| Compound | Case | Theory | Remark | Result |
|---|---|---|---|---|
| amorphous InGaZnO4 | O atom (of a hydroxyl; neighbours In at 2.10 Å (which has 6 O), In at 2.14 Å (5 O); H at 0.995 Å; 1.0 Å from the defect) at interstitial H (charge +1; as a hydroxyl; nearest metals Zn at 2.6 Å, In at 2.6 Å, Ga at 2.6 Å, In at 2.7 Å and Zn at 2.8 Å), 1 eV broadening, energy scale calibrated to ZnO's measured peak | r2SCAN with a full core hole | such values missed their lab check; a learned potential made the glass; includes a lasting rearrangement of the glass | onset of the O K-edge absorption (where the cross-section reaches 0.25 Mb) 532.71 eV; centroid of the O K-edge absorption (over 528 to 548 eV) 539.57 eV; peak energy of the O K-edge absorption (1st of 2 peaks) 539.3 eV; peak energy of the O K-edge absorption (2nd of 2 peaks) 547.1 eV |
| amorphous In-Ga-Zn oxide (In:Ga:Zn = 5:1:3) | O atom (neighbours Zn at 1.89 Å (which has 4 O), Zn at 2.01 Å (4 O), Zn at 2.02 Å (4 O), In at 2.31 Å (5 O); 3.3 Å from the defect) at an O vacancy (charge +2; the missing O was bonded to 2 In and 2 Zn; nearest metals In at 2.1 Å, Zn at 2.4 Å, In at 2.5 Å, Zn at 2.7 Å and Zn at 2.9 Å), 1 eV broadening, energy scale calibrated to ZnO's measured peak | r2SCAN with a full core hole | such values missed their lab check; a learned potential made the glass; includes a lasting rearrangement of the glass | onset of the O K-edge absorption (where the cross-section reaches 0.25 Mb) 531.68 eV; centroid of the O K-edge absorption (over 528 to 548 eV) 538.58 eV; peak energy of the O K-edge absorption (1st of 3 peaks) 533.7 eV; peak energy of the O K-edge absorption (2nd of 3 peaks) 536.9 eV; peak energy of the O K-edge absorption (3rd of 3 peaks) 541.6 eV |
| amorphous In-Ga-Zn oxide (In:Ga:Zn = 1:4:1) | O atom (neighbours Ga at 1.84 Å (which has 4 O), Ga at 1.87 Å (5 O), In at 2.19 Å (5 O)), defect-free, quenched sample 4, 1 eV broadening, energy scale calibrated to ZnO's measured peak | r2SCAN with a full core hole | such values missed their lab check; a learned potential made the glass | onset of the O K-edge absorption (where the cross-section reaches 0.25 Mb) 532.36 eV; centroid of the O K-edge absorption (over 528 to 548 eV) 538.95 eV; peak energy of the O K-edge absorption (1st of 3 peaks) 533.8 eV; peak energy of the O K-edge absorption (2nd of 3 peaks) 537.8 eV; peak energy of the O K-edge absorption (3rd of 3 peaks) 546.1 eV |
| a-InGaZnO (In:Ga:Zn = 10:1:1) | O atom (neighbours Ga at 1.84 Å (which has 4 O), Zn at 2.07 Å (5 O), In at 2.14 Å (5 O)), defect-free, quenched sample 5, 1 eV broadening, energy scale calibrated to ZnO's measured peak | r2SCAN with half a core hole | such values missed their lab check; a learned potential made the glass | onset of the O K-edge absorption (where the cross-section reaches 0.25 Mb) 531.75 eV; centroid of the O K-edge absorption (over 528 to 548 eV) 538.67 eV; peak energy of the O K-edge absorption (1st of 3 peaks) 534.7 eV; peak energy of the O K-edge absorption (2nd of 3 peaks) 536.9 eV; peak energy of the O K-edge absorption (3rd of 3 peaks) 544.3 eV |
| amorphous In-Ga oxide (In:Ga = 3:1) | mean spectrum of 8 random O atoms, defect-free, quenched sample 6, 1 eV broadening, energy scale calibrated to ZnO's measured peak | r2SCAN with a full core hole | such values missed their lab check; a learned potential made the glass | onset of the O K-edge absorption (where the cross-section reaches 0.25 Mb) 531.72 eV; centroid of the O K-edge absorption (over 528 to 548 eV) 538.48 eV; peak energy of the O K-edge absorption (1st of 2 peaks) 533.9 eV; peak energy of the O K-edge absorption (2nd of 2 peaks) 537.4 eV |
| amorphous Ga-Zn oxide (Ga:Zn = 2:1) | O atom (neighbours Ga at 1.88 Å (which has 5 O), Zn at 1.98 Å (6 O), Ga at 1.99 Å (5 O), Zn at 2.13 Å (5 O)), defect-free, quenched sample 3, 1 eV broadening, energy scale calibrated to ZnO's measured peak | r2SCAN with half a core hole | such values missed their lab check; a learned potential made the glass | onset of the O K-edge absorption (where the cross-section reaches 0.25 Mb) 532.43 eV; centroid of the O K-edge absorption (over 528 to 548 eV) 539.49 eV; peak energy of the O K-edge absorption (1st of 3 peaks) 534.5 eV; peak energy of the O K-edge absorption (2nd of 3 peaks) 541.8 eV; peak energy of the O K-edge absorption (3rd of 3 peaks) 546.2 eV |
| amorphous InGaO_x (In/Ga = 1/1) | O atom (neighbours Ga at 1.89 Å (which has 5 O), In at 2.16 Å (6 O), In at 2.20 Å (6 O), In at 2.37 Å (5 O)), defect-free, quenched sample 8, 1 eV broadening, energy scale calibrated to ZnO's measured peak | r2SCAN with a full core hole | such values missed their lab check; a learned potential made the glass | onset of the O K-edge absorption (where the cross-section reaches 0.25 Mb) 532.27 eV; centroid of the O K-edge absorption (over 528 to 548 eV) 538.36 eV; peak energy of the O K-edge absorption (1st of 2 peaks) 533.8 eV; peak energy of the O K-edge absorption (2nd of 2 peaks) 540.0 eV |
| amorphous InZnO_x (In/Zn = 1/5) | O atom (neighbours Zn at 1.93 Å (which has 4 O), Zn at 1.97 Å (4 O), In at 2.08 Å (5 O)), defect-free, quenched sample 1, 1 eV broadening, energy scale calibrated to ZnO's measured peak | r2SCAN with half a core hole | such values missed their lab check; a learned potential made the glass | onset of the O K-edge absorption (where the cross-section reaches 0.25 Mb) 530.97 eV; centroid of the O K-edge absorption (over 528 to 548 eV) 538.46 eV; peak energy of the O K-edge absorption (1st of 2 peaks) 534.9 eV; peak energy of the O K-edge absorption (2nd of 2 peaks) 546.9 eV |